crystal; system; theory; remark; minimum bond distance r_min(Si–O) [Å]; longest Si-O bond distance [Å]; interatomic distance of the Si-O bond (substrate to adsorbate) [Å]
amorphous SiO2 surface with Si-CH3 species at an areal density of 4.1 nm⁻²; "surface Si atom (bonded to 3 O, and to O of the adsorbate; 2.0 Å below the adsorbate-free surface's top heavy atom) beside reacted 2,2,6,6-tetramethyl-3,5-heptanedione (enol) (turned into C12H23O2 (with CH3 from the slab, on Si)), coverage 0.34 per nm²"; r2SCAN+rVV10; "one small patch, and a learned potential made the glass; other products may be lower"; 1.61; 1.64; 1.61